the reaction Si3H8* → SiH3SiHSiH3* + H* on Si-terminated tetragonal MoSi2(112) was studied in optB88-vdW//rev-vdW-DF2 (remark: the same calculation in rev-vdW-DF2 missed its lab check), where its E_a from the adsorbed reactant equals 0.46 eV and its apparent activation energy relative to the gas-phase reactant equals -0.18 eV. An N atom (bonded to 2 Si at 1.62 to 1.65 Å with an angle of 140°; 3.2 Å from the defect's centre; 2.5 Å into the amorphous Si3N4 from the interface) at a Si dangling bond (backed by two N and one O) (charge -1; 0.2 Å into the amorphous Si3N4 from the interface) in a stack of SiO₂/Si₃N₄ was studied in HSE06 ΔSCF (remark: atoms' shifts narrowly missed their lab check; one small model of the interface), where its N 1s core-level shift (CLS) referenced to the same atom in the defect-free cell equals -2.55 eV. Within r²SCAN+rVV10, wurtzite AlN alloyed with Mg and Hf at 8.33% and 8.33% of the cation sites, respectively ((0001) monodomain film, in-plane biaxial strain +3%, a single quasi-random Al₄₀Mg₄Hf₄N₄₈ configuration) is found to have an electronic (clamped-ion) part of the piezoelectric coefficient e33 of -0.25 C/m2, an internal-strain contribution to the piezoelectric constant e33 of 3.02 C/m2 and a clamped-ion elastic stiffness C33 of 381 GPa. C₂H₄(ad) → 2 CH₂(ad) on RuSi(110) (CsCl type, Ru/Si-terminated) was studied in harmonic transition-state theory on rev-vdW-DF2 (remark: this method missed its lab check on barriers), where its log10 of the forward rate coefficient in s⁻¹ at 200 °C equals -7.9, its log10 of the forward rate coefficient in s⁻¹ at 300 °C equals -4.3, its log10 of the forward rate coefficient in s⁻¹ at 400 °C equals -1.7, its log10 of the site-normalized backward rate constant in s⁻¹ at unit coverages, 300 °C equals 5.1 and its log10 of the reaction probability per gas-surface collision at 300 °C equals -12.6. Within r2SCAN, Ta₂PdSe₆ in C2/m (r2SCAN-relaxed structure, b < c < a) (remark: without dispersion, so weakly bound layers or chains may lie too far apart) is found to have a resistivity times electron mean free path (same λ for all states, from the directional mean of the conductivity) of 94.5 ×10⁻¹⁶ Ω m². an isolated neutral Cl–Ag atom pair (lowest-energy electronic solution found, vs. two non-interacting atoms) was studied in scalar-relativistic ωB97M-V (remark: not checked against measurements), where its V(r = 0.25 Å) equals 8487.4 eV, its V(r = 0.3 Å) equals 5654.9 eV, its V(r = 0.35 Å) equals 3901.4 eV, its V(r = 0.4 Å) equals 2722.1 eV, its V(r = 0.45 Å) equals 1956.6 eV and its V(r = 0.5 Å) equals 1445.0 eV. Within ωB97M-V/C-PCM//B3LYP-D4, the aqueous cleavage of the Hf-O bond of Hf(OH)3-OZr(OH)3 (a cluster model of doped or mixed HfO2) by H3PO4 (3 further explicit waters, etchant at 1 mol/L, a path on which the metal first binds the new group) (remark: this method missed its lab check; in ωB97M-V/SMD it lies below a neighboring minimum, so is no barrier from that side; includes the metal's uptake of water; the metal may hold too few waters; forms with a further bridge, which can be much lower, were left out) is found to have a G_rel of the 4th TS (2 hydrogen transfers, 25 °C, zero at separated reactants) of -129.3 kJ/mol and a G_rel of the 5th TS (Hf-O bond scission, T = 25 °C, referenced to separated reactants) of -120.3 kJ/mol. Within DD-RSH-CAM, As on Ta's site in Ta3N5 in Cmcm (on the 8f site with 6 N neighbours at a mean 2.09 Å) (remark: this charge state isn't settled) is found to have a r_min(As–N), charge state q = +4 of 1.73 Å, a displacement of As from the lattice site in charge state +4 of 0.73 Å, a r_min(As–N), charge state q = +3 of 1.80 Å, a displacement of As from the lattice site in charge state +3 of 0.55 Å, a r_min(As–N), charge state q = 0 of 1.79 Å and a displacement of As from the lattice site in charge state 0 of 0.18 Å.